First-principles data

BaGe2Se2S3 (space group C2, #5)
functional: r2SCANh
net magnetic moment: 0.00 μB per atom

SiO2 (space group I41/amd)
functional: r2SCAN
net magnetic moment: 0.00 μB per atom

Zr2OSe3 (space group R-3m)
functional: r2SCAN+rVV10
net magnetic moment: 0.00 μB per atom

bismuth iodide (space group Pnma, #62)
functional: r2SCAN+D4
net magnetic moment: 0.00 μB per atom

MnUF6 (space group Fm-3m, #225)
functional: r2SCAN+U
net magnetic moment: 0.88 μB per atom

MgIn2Te4 (space group I-42m)
functional: r2SCAN+rVV10
net magnetic moment: 0.00 μB per atom

Be2BC (space group P-3m1)
functional: r2SCAN
net magnetic moment: 0.00 μB per atom

CrF2 (space group P21/c)
functional: r2SCAN+rVV10
net magnetic moment: 1.33 μB per atom

LiMn2Ge (space group Cmcm, #63)
functional: PBE
net magnetic moment: 0.00 μB per atom

Cs2NiP2 (space group Cmcm, #63)
functional: r2SCAN+rVV10
net magnetic moment: 0.00 μB per atom

CsCdScS3 (space group R3m)
functional: r2SCAN
net magnetic moment: 0.00 μB per atom

LiZrSn (space group P63/mmc, #194)
functional: r2SCAN
net magnetic moment: 0.00 μB per atom

ScFeP (space group Pnma)
functional: r2SCAN
net magnetic moment: 0.67 μB per atom

Gd2Mg2CuAg3 (space group Pn-3m)
functional: PBE
net magnetic moment: 1.86 μB per atom

Ba3Pt (space group R-3)
functional: HSE06
net magnetic moment: 0.00 μB per atom

LiPF6 (space group P42/mcm)
functional: r2SCAN
net magnetic moment: 0.00 μB per atom